compound & system & method & remark & result \\
\hline
amorphous In-Ga-Zn-O (In:Ga:Zn = 3:2:1) & In atom (bonded to 5 O; 3.52 Å from the defect) at an O vacancy holding one H (charge +1; as H on metal; the missing O was bonded to 3 In; nearest metals In at 2.0 Å, In at 2.5 Å, In at 3.2 Å, In at 3.3 Å and Ga at 3.5 Å) & HSE06 on r2SCAN geometries & such values missed their lab check, which had only other elements; a learned potential made the glass & QCC C_Q for In-115 -135 MHz \\
amorphous form of In$_2$O$_3$ & In atom (neighbours O at 2.04, 2.14, 2.18, 2.21 and 2.45 Å; H at 1.87 Å; nearest metal In at 3.27 Å; 1.87 Å from the defect) at an O vacancy holding one H (charge -1; as H on metal; the missing O was bonded to 3 In; nearest metals In at 1.7 Å, In at 1.9 Å, In at 2.2 Å, In at 3.3 Å and In at 3.7 Å) & r²SCAN & such values missed their lab check, which had only other elements; a learned potential made the glass; the structure isn't a minimum in HSE06; it may ionize in a larger cell; metals trap two of the electrons, and in HSE06 such forms are almost never as stable as charge +1 & QCC C_Q for In-115 300 MHz; quadrupolar asymmetry parameter η$_Q$ 0.74 \\
amorphous In-Ga-O with In:Ga = 1:1 & In atom (bonded to 6 O; 3.65 Å from the defect) at an O vacancy with one H 2.1 Å away (charge -1; as H on metal; the missing O was bonded to 2 In and 1 Ga; the metals nearest to the vacant site are Ga at 1.6 Å, In at 2.0 Å, In at 2.2 Å, In at 3.7 Å and Ga at 3.7 Å) & HSE06 on r2SCAN geometries & such values missed their lab check, which had only other elements; a learned potential made the glass; it may ionize in a larger cell; metals trap two of the electrons, and in HSE06 such forms are almost never as stable as charge +1 & QCC C_Q for In-115 202 MHz \\
amorphous In-Ga-Zn oxide (In:Ga:Zn = 5:1:6) & In atom (bonded to 5 O; 3.81 Å from the defect) at an O vacancy holding two H (charge +2; as one H on metal and a hydroxyl; the missing O was bonded to 2 In and 1 Ga; nearest metals Ga at 1.8 Å, In at 2.3 Å, In at 2.4 Å, Zn at 3.4 Å and Zn at 3.7 Å) & HSE06 on r2SCAN geometries & such values missed their lab check, which had only other elements; a learned potential made the glass & QCC C_Q for In-115 339 MHz \\